{"formula": "C2MgN2S2", "sg": "No. 14", "xc": "rVV10", "remark": "doubtful", "hole conductivity effective mass (directional harmonic mean) [mₑ]": 2.251}
{"formula": "Bi2OS2", "sg": "P4/nmm", "case": "+3% biaxial strain in the (001) plane, other dimensions held", "xc": "r2SCAN+D3(BJ)", "remark": "without LO-TO splitting", "top zone-centre optical mode [cm⁻¹]": 458}
{"formula": "Ga2Ge3InLa3Y3", "sg": "No. 5", "xc": "r2SCAN meta-GGA", "remark": "without LO-TO splitting", "top zone-centre optical mode [cm⁻¹]": 185}
{"formula": "PtS3TeZr", "sg": "No. 156", "case": "(0001) biaxial strain, ε = -0.5%", "xc": "rVV10", "remark": "without LO-TO splitting", "top zone-centre optical mode [cm⁻¹]": 308}